{"compound": "ZnGeSe2", "space_group": "R-3m", "method": "PBE", "atomic volume [Å^3/atom]": 21.1}
{"compound": "BaNaP6", "space_group": "Cm", "system": "+3.38% shear strain between [001] and [010]", "method": "PBE", "computed band gap Eg [eV]": 0.00}
{"compound": "GeO4Si", "space_group": "C222_1", "system": "+2% [001] uniaxial strain", "method": "HSE06@PBE", "computed band gap Eg [eV]": 6.14}
{"compound": "cesium auride", "space_group": "Pm-3m", "system": "under uniaxial strain of -2.25% in the [111] direction, other dimensions fixed", "method": "PBEsol", "electron effective mass m* [m_e]": 0.18}
{"compound": "Cl6CsRbS", "space_group": "P4/nmm", "method": "LDA", "electron effective mass m* [m_e]": 0.56}
{"compound": "C5GeSi5Sn", "space_group": "P3", "method": "PBE", "atomic volume [Å^3/atom]": 12.8}
{"compound": "CaCdNi5Zn5", "space_group": "P3m1", "method": "MACE-MPA-0 (machine-learned potential)", "formation energy [eV atom⁻¹]": -0.13}
{"compound": "WC-type MoN", "space_group": "P-6m2", "system": "+1.5% biaxial strain in the (0001) plane", "method": "PBEsol", "remark": "without LO-TO splitting", "maximum zone-center phonon frequency (no LO-TO splitting) [1/cm]": 488}